DFT results

La₂PtBr₂ in R3̄m; r2SCAN+rVV10; V/N: 31.6 A^3/atom
YCrC2 in P63/mmc; r²SCAN; number of electrons in occupied 4d states per Y atom: 2.0; centroid of the occupied Y 4d PDOS (E_F = 0): -3.53 eV; number of electrons in occupied 3d states per Cr atom: 4.9; centroid of the occupied Cr 3d PDOS (E_F = 0): -2.57 eV; number of electrons in occupied 2p states per C atom: 3.3; centroid of the occupied C 2p PDOS (E_F = 0): -4.85 eV
Y₄GaSi₃ in Pmm2; r²SCAN; shear modulus of elasticity: 64.6 GPa; Young's modulus of elasticity: 156 GPa; Poisson's ratio (μ): 0.20; mass per unit volume: 4.75 g/cc; bulk modulus: 87.5 GPa; universal anisotropy index A^U: 0.31
MnIr₄ in I4/m; r²SCAN; elastic tensor component C11: 501 GPa; elastic tensor component C12: 187 GPa; elastic tensor component C13: 210 GPa; elastic tensor component C33: 466 GPa; elastic tensor component C44: 225 GPa; elastic tensor component C66: 195 GPa
TiTaC in C2/m; r²SCAN; free-carrier plasma frequency: 4.21 eV; root mean square (RMS) electron velocity on the Fermi surface: 4.41 ×10⁵ m/s; interconnect figure of merit ρλ: 12.6 ×10⁻¹⁶ Ω m²; minimum plasma frequency: 3.40 eV; maximum plasma frequency: 5.24 eV; ρ_0λ along the best axis: 8.12 ×10⁻¹⁶ Ω m²
NaAg₂ICl₈ in P2/m; r2SCAN+rVV10; effective mass of holes in the a direction: 2.4 m₀; hole mass along the b-axis: 2.5 m₀
Ca3MnO4 in C2/m; r2SCAN+U; shortest Mn–O bond length: 2.30 Å; shortest Ca–O bond length: 2.33 Å
MgRhPuO6 in P-31c; r2SCAN+U; magnitude of the spin contribution to the plutonium magnetic moment in the presence of SOC: 1.29 μ_B